First-principles data

Compound; Symmetry; Functional; G-modulus [GPa]; Elastic modulus [GPa]
Zn3RuO4; No. 139; r²SCAN; 62; 168
Ba2NiThO6; No. 225; r²SCAN; 73; 187
Ti7Ru4Os5Sb4; R3m; r²SCAN; 108; 277
FeIr; No. 141; r²SCAN; 110; 286
AcTaO4; C2/c; r²SCAN; 45; 117
ZnBe2N2; No. 166; r²SCAN; 50; 136
TiTcO4; Pnc2; r²SCAN; 95; 251
CuSe (copper monoselenide); No. 164; r²SCAN; 23.4; 63.5
W2Re10C7; No. 194; r²SCAN; 285; 697
NiMnO3; No. 2; r²SCAN; 89; 228
Cu4GeO6; No. 21; r2SCAN+U; 30; 83
Li4ZnTi8V4N17; No. 87; PBEsol; 171; 415